Computed values

crystal; symmetry; system; theory; remark; density of states within about 0.2 eV of the Fermi level [states/eV per atom]
Au2ZnAl2; Pmmn; (010) surface, 6.5 Å film; PBEsol; doubtful; 0.308
Ca3Ni2Ga4; C2/m, #12; -; r²SCAN; -; 0.509
Ti3RuZn2; P4/mmm; (110) surface, 10.9 Å film; HISS; -; 0.506
Mg4CuIn (100) surface; C2/c, #15; 7.6-Å-thick slab; r2SCAN+SOC; -; 0.507
LaNiIn (10-10) surface; P-62m, #189; 12.8-Å-thick slab; r²SCAN; -; 0.806
V2Pt3Pd; Cmmm, #65; -; HSE06; -; 0.608
V2AlC (vanadium aluminium carbide); -; slab cut parallel to the (11-20) plane, about 7 Å thick, orientation given in the ordered crystal's axes, with indium in place of the outermost aluminum; r²SCAN; -; 0.655
Ti6RuCu5; Cmm2; (010) surface, 13.1 Å film; HSE06; -; 0.557